In the lab, YN (Fm-3m) shows a formation enthalpy of -71.5 kcal/mol (fcc, 298 K). With vdW-DF-cx, we obtain for rocksalt YN (space group Fm3̄m) a formation energy of -1.9 eV/atom. Calculations on BaSnS₂ (space group P2₁/c) with RPBE (remark: it relaxed far from the starting structure) yield a formation energy of -1.3 eV/atom. Calculations on EuTiO3 (space group Pm-3m) with PBEsol yield a formation energy of -3.3 eV/atom. With rVV10, we obtain for Heusler Rh₂MnGe (space group Fm3̄m) a formation energy of -0.4 eV/atom. In experiments on PbS (Fm-3m), the formation enthalpy is -98 kJ/mol (rock-salt). With SCAN, we obtain for rocksalt PbS a formation energy of -0.6 eV/atom. Calculations on Ti₃O₅(OH)₂ (space group C2/m) with HSE06 yield a formation energy of -2.6 eV/atom. With MS2, we obtain for CeRhAs (space group Pnma) a formation energy of -1.1 eV/atom. Experimentally, NiI2 (R-3m) has a formation enthalpy of -86 kJ/mol (298 K). Calculations on CdCl2-type NiI2 (space group R-3m) with LDA yield a formation energy of -0.1 eV/atom. In experiments on CdSiO3 (P21/c), the formation enthalpy is -1189 kJ/mol, or -2.465 eV/atom (monoclinic, 298 K). Calculations on parawollastonite-type CdSiO₃ with HSE06 yield a formation energy of -2.2 eV/atom. With rVV10, we obtain for TmIn₃ (space group Pm3̄m) a formation energy of -0.3 eV/atom. Calculations on CsTa₃O₆(SeO₃)₂ (space group P3̄m1) with rVV10 yield a formation energy of -2.3 eV/atom. Experiment gives MoBr3 (phase not stated) a formation enthalpy of -284 kJ/mol (298 K). With BLYP, we obtain for MoBr₃ (space group Pmmn) (remark: it relaxed far from the starting structure) a formation energy of -0.7 eV/atom. In experiments on InTe (I4/mcm), the formation enthalpy is -17.2 kcal/mol (298 K). With PBEsol, we obtain for InTe (space group Fm-3m) a formation energy of -0.3 eV/atom. Experiment gives GaTe (C2/m) a formation enthalpy of -78.8 kJ/mol (298 K, calorimetry). Calculations on monoclinic GaTe with r2SCAN yield a formation energy of -0.4 eV/atom. Calculations on anti-CdCl2-type Y₂C with r²SCAN+D4 yield a formation energy of -0.4 eV/atom. Experimentally, YSi (Cmcm) has a formation enthalpy of -135 kJ/mol (298 K). Calculations on CrB-type YSi (space group Cmcm) with PBE yield a formation energy of -0.9 eV/atom.